elementary step CH3OH* + F* → CH3O* + HF* on Ru(0001); harmonic transition-state theory on optB88-vdW//rev-vdW-DF2 (remark: the same calculation in rev-vdW-DF2 missed its lab check on barriers; a lower minimum lies just before the saddle); log10 k_fwd (s⁻¹ per site, unit coverages) at 200 °C 11.1; log10 k_fwd (s⁻¹ per site, unit coverages) at 300 °C 11.5; log10 k_fwd (s⁻¹ per site, unit coverages) at 400 °C 11.7
Co:Hf0.5Zr0.5O2 in the antipolar Pbca phase, 9.38 cation% Co, with compensating V_O on 4.69% of O sites, stress-free, one quasi-random Zr15Hf14Co3O61 cell; r²SCAN+rVV10; cell volume normalised by the number of cation sites 33.24 Å³; net cell spin moment with initial moments aligned parallel 9 Bohr magnetons
AlN(10-10), with one NH2 on each top Al and one H on each top N, after adsorbing 8.6 HCl per nm², 0.93 nm² cell; HSE06//r²SCAN+rVV10; valence band maximum of the slab's upper half relative to vacuum -7.11 eV; vacuum-referenced CBM projected on the upper half of the slab -2.30 eV
bare CoSi2(111), ending in a Si-Co-Si trilayer, Co atom (in C4CoO4; bonded to 4 C, and to Si of the surface; Co-C 1.76 to 1.83 Å, Co-surface Si 2.46 Å) of reacted Co2(CO)8 (split into 2 × C4CoO4 (on Co and Si)), coverage 0.91 per nm²; PBEsol ΔSCF on r²SCAN+rVV10 geometries (remark: its lab check passed, but had no case like this; its calibration, in a metal, may not carry over; other products may be lower; less sure for a transition metal in a compound); Co 2p3/2 binding energy (referenced to the Fermi level, calibrated to one measured line) 780.23 eV